Simulation summary

## tetragonal ordered Hg0.25Cd0.75Te (P-4m2)
HSE06 results
calculated band gap: 1.11 eV
observed: Hg0.25Cd0.75Te (alloy, F-43m): optical gap 1.15 eV (film, electrodeposited as x = 0.72, annealed at 300 C with Hg loss, optical absorption)

## C11H11N3O (P-1)
r²SCAN+rVV10 results
calculated band gap: 3.73 eV

## Ba4Ru3NbO12 (R-3m)
r2SCAN results
calculated band gap: 0.00 eV

## NaTcCl4 (P-1)
HSE06 results
calculated band gap: 2.94 eV

## monoclinic Ba2Pd6PtGe (C2/m)
HSE06 results
calculated band gap: 0.00 eV

## perovskite CuSeO3 (Pnma)
HSE06 results
calculated band gap: 3.11 eV
observed: CuSeO3 (phase not stated): band gap 3.9 eV

## trigonal CuInSe2 (P3m1)
HSE06 results
calculated band gap: 0.00 eV
observed: CuInSe2 (phase not stated): band gap 1.01 eV (77 K, electroreflectance)

## orthorhombic MgPtAl (Pnma)
r2SCAN results
calculated band gap: 0.00 eV

## rhombohedral K3PbPu3Se8 (R-3m)
HSE06 results
calculated band gap: 0.18 eV

## monoclinic Ni2Pd3Pt (C2/m)
HSE06 results
calculated band gap: 0.00 eV

## monoclinic CaCrSiO5 (C2/c)
HSE06 results
calculated band gap: 1.55 eV

## tetragonal NaPb2AcS4 (I4/mmm)
HSE06 results
calculated band gap: 1.34 eV

## CaYAgTe3 (P21/m)
HSE06 results
calculated band gap: 1.16 eV

## monoclinic Au2GeP2 (C2/m)
HSE06 results
calculated band gap: 0.00 eV

## rhombohedral KLi2LaI6 (R3)
r²SCAN+rVV10 results
calculated band gap: 3.44 eV

## tetragonal HfZr2Ni4Sb4 (I-42m)
HSE06 results
calculated band gap: 0.84 eV

## tetragonal ScPt6Zn (P4/mmm)
r2SCAN results
calculated band gap: 0.00 eV

## orthorhombic La3AlSe2 (Immm)
HSE06 results
calculated band gap: 0.00 eV

## orthorhombic K2Na2NbW3O12 (Pmm2)
HSE06 results
calculated band gap: 0.00 eV

## K2MoO3S (C2/m)
r2SCAN results
calculated band gap: 3.25 eV

## trigonal RbNaGeF6 (P312)
HSE06 results
calculated band gap: 8.49 eV

## tetragonal Li3Pd4Sb (I4/mmm)
r2SCAN results
calculated band gap: 0.00 eV

## (H3O)F (Pnma)
HSE06 results
calculated band gap: 9.19 eV

## orthorhombic Am3AsSe2 (Immm)
HSE06 results
calculated band gap: 0.00 eV